Simulation summary

Mg (Fm-3m) | LAK | near-Fermi-level density of states (DOS, window half-width ≈ 0.4 eV) 0.419 states/eV per atom
MgB2Si2 (P21/c), point defect Si_{Mg}^{×}, 30-atom cell | DFT (PBEsol) | near-Fermi-level density of states (DOS, window half-width ≈ 0.4 eV) 0.297 states/eV per atom
TaTiAl6 (P-6m2), point defect Ta_{Al}^{×} (site 1 of 2), 24-atom cell | DFT (PBEsol) | near-Fermi-level density of states (DOS, window half-width ≈ 0.4 eV) 0.569 states/eV per atom
TiMoAl6 (P4/mmm), Zr substituting for Ti, under -1.2% of biaxial strain in the (001) plane, 1 in 4 | DFT (PBE) | near-Fermi-level density of states (DOS, window half-width ≈ 0.4 eV) 0.338 states/eV per atom
MgAl2 (I4/mmm), neutral Al-on-Mg antisite, 27-atom cell | DFT (PBE) | near-Fermi-level density of states (DOS, window half-width ≈ 0.4 eV) 0.415 states/eV per atom
WC-type NbN (P-6m2), under -0.5% of biaxial strain in the (0001) plane | DFT (r2SCAN) | near-Fermi-level density of states (DOS, window half-width ≈ 0.4 eV) 0.101 states/eV per atom
ordered Ta0.5Nb0.5N (P-6), point defect V_{Ta}^{×} (3-fold site), 36-atom cell | rev-vdW-DF2 | near-Fermi-level density of states (DOS, window half-width ≈ 0.4 eV) 0.215 states/eV per atom
HfTi4N5 (R-3m), O substituting for N (site 2 of 3), 1 in 20 | DFT (PBEsol) | near-Fermi-level density of states (DOS, window half-width ≈ 0.4 eV) 0.389 states/eV per atom
PdSi (P213), point defect As_{Si}, 1 in 16 | DFT (r2SCAN) | near-Fermi-level density of states (DOS, window half-width ≈ 0.4 eV) 0.352 states/eV per atom
MgSc7 (P-6m2), point defect H_{i}^{×}, 24-atom cell | DFT (r2SCAN) | near-Fermi-level density of states (DOS, window half-width ≈ 0.4 eV) 1.605 states/eV per atom
Fe2Ni2AuCu (Pm), point defect Zn_{Au}, 16.7% Zn | DFT (PBE) | near-Fermi-level density of states (DOS, window half-width ≈ 0.4 eV) 0.869 states/eV per atom | spin polarization P close to the Fermi level -55.67 % | total spin moment ms of the cell 38.9 Bohr magnetons | largest local magnetic moment (spin contribution) 2.673 Bohr magnetons
WAl5 (P6322) | revTPSS | near-Fermi-level density of states (DOS, window half-width ≈ 0.4 eV) 0.187 states/eV per atom
B2CTe (R3m) | rVV10 | near-Fermi-level density of states (DOS, window half-width ≈ 0.4 eV) 0.213 states/eV per atom
zinc-blende Sn0.5Ge0.5 | DFT (PBE) | near-Fermi-level density of states (DOS, window half-width ≈ 0.4 eV) 0.082 states/eV per atom
MgRuO3 (R3c) | DFT (PBE) | near-Fermi-level density of states (DOS, window half-width ≈ 0.4 eV) 0.466 states/eV per atom | spin polarization P close to the Fermi level -42.49 % | largest local magnetic moment (spin contribution) 1.109 Bohr magnetons
IrPdGe (P31m), point defect Al_{Ge} (next to 3 Ir and 6 Pd), 1 in 9 | DFT (PBE) | near-Fermi-level density of states (DOS, window half-width ≈ 0.4 eV) 0.694 states/eV per atom